Calculated properties

UPaNa2O6 (P2_1/c, monoclinic); r2SCAN; absolute value of the spin moment μ_S at the U site (SOC included): 0.84 μB; net spin moment μ_S from a spin-orbit calculation: 0.94 μB per formula unit